Calculated properties

Na8TbPaMo8O32 (I-4), element: Na | r²SCAN (remark: 4f moments left out) | binding energy Eb of the least strongly bound sodium atom: 5.93 eV | deinsertion voltage for the most easily removed sodium atom: 5.93 V | decrease in cell volume on removing the least strongly bound Na atom: -9.7 Å^3 | change in total magnetic moment of the cell on removing one Na atom: 1 μB